Crystal & Space group & System & Method & Remark & Result & expt. \\
\hline
hematite (diiron trioxide) & - & - & GGA-PBEsol & - & density of states within about 0.2 eV of the Fermi level 0.799 states/eV per atom; spin polarisation near the Fermi level -98.01 %; largest spin moment on one atom 0.933 μB & ordered moment = 5 μB (α, corundum, for Fe) \\
Nb-Ag compound NbAg$_2$ & #71 & - & LDA+SOC & - & density of states within about 0.2 eV of the Fermi level 0.604 states/eV per atom & - \\
MoS3 & Imma & - & LDA & - & density of states within about 0.2 eV of the Fermi level 0.650 states/eV per atom & - \\
AlAs$_2$In$_4$N$_3$ & #8 & under uniaxial strain of +1% in the [010] direction & GGA-PBEsol & - & density of states within about 0.2 eV of the Fermi level 0.080 states/eV per atom; energy relative to the unstrained cell 0.471 meV/atom; uniaxial stress, positive in tension 0.894 GPa & - \\
Ta-Au-Pd compound TaAu$_2$Pd & #59 & - & MN12-L & - & density of states within about 0.2 eV of the Fermi level 0.535 states/eV per atom & - \\
diindium selenide & #12 & biaxially strained by -1.2% in the (100) plane & WC & - & density of states within about 0.2 eV of the Fermi level 0.200 states/eV per atom & - \\
B2 NiTi & Pm-3m & at 4 GPa & vdW-DF-cx & - & density of states within about 0.2 eV of the Fermi level 1.365 states/eV per atom; mean Fermi velocity 3.478 10⁵ m/s & - \\
CoNiPd4 & Amm2, no. 38 & constrained to the IrNiPd4 lattice & r²SCAN & - & density of states within about 0.2 eV of the Fermi level 0.837 states/eV per atom; spin polarisation near the Fermi level -63.59 %; largest spin moment on one atom 2.281 μB & - \\
AlCu$_2$Ga$_4$InLa$_2$ & #25 & biaxially strained by -1.5% in the (100) plane & r²SCAN & - & density of states within about 0.2 eV of the Fermi level 0.268 states/eV per atom; energy relative to the unstrained cell 5.123 meV/atom; mean in-plane stress, positive in tension -2.842 GPa & - \\
CGe$_3$Sn$_4$ & #156 & - & GGA-PBEsol & doubtful & density of states within about 0.2 eV of the Fermi level 0.266 states/eV per atom & - \\
Ti3CrCN & Amm2, no. 38 & constrained to the Ti3MoCN lattice & r²SCAN & - & density of states within about 0.2 eV of the Fermi level 0.423 states/eV per atom; spin polarisation near the Fermi level -14.37 %; largest spin moment on one atom 1.810 μB & - \\
MoIr2Co & Ama2 & +3% uniaxial strain along [100] & TM & - & density of states within about 0.2 eV of the Fermi level 0.647 states/eV per atom; spin polarisation near the Fermi level 6.16 %; largest spin moment on one atom 1.172 μB & - \\
Sr-Cu compound SrCu & #166 & biaxially strained by +1.5% in the (0001) plane & GGA-PBEsol & - & density of states within about 0.2 eV of the Fermi level 0.569 states/eV per atom; mean Fermi velocity 4.801 10⁵ m/s; energy relative to the unstrained cell 2.467 meV/atom; mean in-plane stress, positive in tension 1.013 GPa & - \\
B11 AuTi & #129 & [001] axis strained by +1.6%, remaining dimensions unchanged & SCAN & - & density of states within about 0.2 eV of the Fermi level 0.506 states/eV per atom; mean Fermi velocity 4.194 10⁵ m/s; energy relative to the unstrained cell 2.966 meV/atom; uniaxial stress, positive in tension 4.271 GPa & - \\
Ti-Cr-Ga compound TiCr$_5$Ga$_2$ & #115 & - & OFR2 & - & density of states within about 0.2 eV of the Fermi level 0.734 states/eV per atom & - \\
Sc-Ag-Ni-Mg compound Sc$_4$AgNi$_2$Mg & #166 & - & LDA & - & density of states within about 0.2 eV of the Fermi level 0.828 states/eV per atom & - \\
niobium tungsten molybdenum sulfide (NbWMoS$_6$) & #156 & under uniaxial strain of +1.5% in the [11$\bar{2}$0] direction & HSE06+D3(BJ) & - & density of states within about 0.2 eV of the Fermi level 0.222 states/eV per atom; energy relative to the unstrained cell 2.504 meV/atom; uniaxial stress, positive in tension 3.207 GPa & - \\
platinum monosilicide & #194 & at the lattice parameters of PtGe & OFR2 & - & density of states within about 0.2 eV of the Fermi level 0.385 states/eV per atom; mean Fermi velocity 8.369 10⁵ m/s & - \\
Sr-Pt-Ga compound SrPtGa$_6$ & #123 & - & WC & - & density of states within about 0.2 eV of the Fermi level 0.316 states/eV per atom & - \\
CGe$_7$ & #25 & - & GGA-PBEsol & - & density of states within about 0.2 eV of the Fermi level 0.070 states/eV per atom & - \\
chromium cadmium telluride (CrCd$_3$Te$_4$) & #215 & - & MGGAC & - & density of states within about 0.2 eV of the Fermi level 0.654 states/eV per atom; spin polarisation near the Fermi level 100 %; largest spin moment on one atom 3.922 μB & - \\
calcium indium antimonide (CaIn$_2$Sb) & #123 & at 3 gigapascals & mBEEF & - & density of states within about 0.2 eV of the Fermi level 0.434 states/eV per atom & - \\
Hf-Zr-Mn-Sn compound Hf$_2$Zr$_4$MnSn$_2$ & #38 & - & HSE & - & density of states within about 0.2 eV of the Fermi level 0.712 states/eV per atom & - \\
NiPSbZr$_2$ & #194 & at the lattice parameters of Zr$_2$NiAsP & GGA-PBEsol & doubtful & density of states within about 0.2 eV of the Fermi level 0.330 states/eV per atom & - \\